According to r²SCAN, Sc2HfN2 [R-3m] has an absorption of a small sphere in water (400 to 700 nm) of 29 μm²/μm³ and an absorption of a small sphere in water (700 to 1350 nm) of 5.6 μm²/μm³.
At the r²SCAN level, Hg4RaF12 [Im-3m] shows an absorption of a small sphere in water (400 to 700 nm) of 3.8 μm²/μm³ and an absorption of a small sphere in water (700 to 1350 nm) of 42 μm²/μm³.